Calculated properties

ZrTiN2Br2 (space group Pmm2, orthorhombic) | PBE+D3(BJ) (remark: doubtful) | electron effective mass: 0.44 m_e
cesium lanthanum molybdenum oxide CsLaMoO5 (space group P4/nmm, tetragonal) | DFT (r2SCAN) (remark: doubtful) | hole mass (harmonic mean over directions): 2.815 m_e
chromium telluride Cr3Te4, freestanding sheet | PET-OMat-S (machine-learned potential) | formation energy: -0.09 eV/atom
InBNP (space group R3m) | DFT-PBEsol | shear modulus (Hill average): 75.79 GPa | Young's modulus (Hill average): 191.8 GPa | elastic constant C11: 247.7 GPa | elastic constant C12: 69.26 GPa | elastic constant C13: 64.45 GPa | elastic constant C33: 344.3 GPa
Ti5NbC3N3 (space group Cm, monoclinic), -2.4% strain applied along the [100] axis | PET-OMat-S (machine-learned potential) | energy relative to the unstrained cell: 7.025 meV/atom | uniaxial stress, positive in tension: -9.248 GPa
zinc-blende CdSe (space group F-43m) | DFT-PBEsol | shear modulus (Hill average): 15.72 GPa | Young's modulus (Hill average): 42.90 GPa | elastic constant C11: 64.70 GPa | elastic constant C12: 46.80 GPa | elastic constant C44: 22.92 GPa [experimental value: CdSe (F-43m): Young's modulus = 53 GPa (film, on GaSb (211)B substrate, nanoindentation); CdSe (P63mc): shear modulus = 15.3 GPa]
In2BAs3 (space group P3m1, trigonal), +1% isotropic strain within the (0001) plane | DFT-PBE | volume: 24.7 Å³/atom
titanium hafnium cobalt silicide TiHfCo2Si2 (space group P21/m, monoclinic), at the lattice parameters of TiVCo2Si2 | DFT-PBE | mean distance to the nearest neighbour: 2.341 Å | mean distance from the Hf site to its 15 nearest neighbours: 2.822 Å
Pt2CuAl6 (space group I4/mmm) | MACE-MPA-0 (machine-learned potential) | volume: 17.0 Å³/atom
ScSi2NbO8 (space group I-4m2, tetragonal), -1.2% isotropic strain within the (110) plane | DFT (r2SCAN) | lattice constant a: 6.501 Å | lattice constant c: 5.850 Å | density: 4.327 g/cm³ | mean distance to the nearest neighbour: 1.693 Å | shortest distance from Sc to its first shell of neighbours: 2.101 Å | longest distance from Sc to its first shell of neighbours: 2.275 Å
platinum palladium cobalt silicide PtPdCo2Si4 (space group Pm, monoclinic), -2% strain applied along the [010] axis | optB88-vdW | calculated band gap: 0.00 eV
Sr2Cu3O4Cl2 (space group I4/mmm, tetragonal), at the lattice parameters of Sr2Cu3O4Br2 | DFT (r2SCAN) | spin polarisation near the Fermi level: 14.73 %
zinc-blende GaAs, under biaxial strain of +2% in the (001) plane, other dimensions fixed | SevenNet-0 (machine-learned potential) | lowest optical phonon at the zone centre (negative if imaginary): 207.1 cm⁻¹
intermetallic V2WTi (space group Fm-3m, cubic) | PET-OMat-S (machine-learned potential) | formation energy: 0.00 eV/atom
intermetallic MnFe2 (space group P-3m1, trigonal) | DFT (LDA) (remark: without LO-TO splitting) | highest zone-center phonon: 303 cm-1
HfZrCN (space group P4/mmm, tetragonal) | DFT (r2SCAN) | elastic constant C13: 109.2 GPa | elastic constant C33: 564.6 GPa | elastic constant C44: 182.7 GPa | Poisson's ratio (Hill average): 0.196 | longitudinal speed of sound in a polycrystal: 7.205 km/s | transverse speed of sound in a polycrystal: 4.429 km/s
intermetallic Ag2CuAl (space group Cm, monoclinic), Cm atomic arrangement with 50% mixed pairs | DFT (r2SCAN) | formation energy: -0.02 eV/atom
lanthanum yttrium aluminum oxide LaYAl2O6 (space group I-42m, tetragonal), -0.8% strain applied along the [100] axis | PET-OMat-S (machine-learned potential) | energy relative to the unstrained cell: 0.591 meV/atom | uniaxial stress, positive in tension: -2.251 GPa
niobium zirconium oxide Nb3ZrO8 (space group I-42m, tetragonal), under biaxial strain of +1.5% in the (110) plane, other dimensions fixed | DFT-PBEsol (remark: doubtful) | density of states within about 0.4 eV of the Fermi level: 0.729 states/eV per atom
tungsten molybdenum oxide W3MoO12 (space group P4, tetragonal), +2% isotropic strain within the (001) plane | DFT-PBEsol | volume: 14.0 Å³/atom
zinc-blende ZnSe (space group F-43m), +2% uniaxial strain along [111], other dimensions held | RPBE | energy relative to the unstrained cell: 2.774 meV/atom | uniaxial stress, positive in tension: 1.837 GPa
yavapaiite-type BaMoP2O8, +1.6% isotropic strain within the (001) plane | DFT (LDA) (remark: doubtful) | density of states within about 0.4 eV of the Fermi level: 0.260 states/eV per atom | spin polarisation near the Fermi level: 88.33 %
magnesium lanthanum oxide MgLa2O4 (space group I4/mmm, tetragonal), +1.6% isotropic strain within the (001) plane | DFT (r2SCAN) | volume: 13.8 Å³/atom
wurtzite SiGe, under biaxial strain of +3.6% in the (0001) plane, other dimensions fixed | Tersoff (force field) | energy relative to the unstrained cell: 34.65 meV/atom | mean in-plane stress, positive in tension: 6.699 GPa